BeAgVO4 (I-4, tetragonal) by PET-OMat-S (machine-learned potential) => B_0 67 GPa
rock-salt InAs (Fm-3m), -1.5% uniaxial strain along [110] by optB88-vdW => lowest zone-center optical phonon frequency (negative if imaginary) 103.9 cm^-1
ordered Hf0.5Ti0.5SiS4 (I-4m2, tetragonal), -2.25% uniaxial strain along [100] by DFT (r2SCAN) (remark: without LO-TO splitting) => highest-frequency Γ mode without LO–TO splitting 610 cm^-1
NaIH6 (R-3m) by DFT (r2SCAN) (remark: doubtful) => effective mass of electrons 0.33 m0